When a Ga atom (bonded to 4 O; 3.35 Å from the defect) at an O vacancy (charge +2; the missing O was bonded to 1 Ga and 2 Zn; nearest metals Zn at 2.3 Å, Zn at 3.0 Å, Ga at 3.4 Å, Zn at 3.5 Å and Ga at 3.6 Å) in amorphous InGaZnO4 is calculated with HSE06 on r2SCAN geometries (remark: such values missed their lab check; a learned potential made the glass; includes a lasting rearrangement of the glass), the gallium-71 quadrupolar coupling C_Q is 8.7 MHz.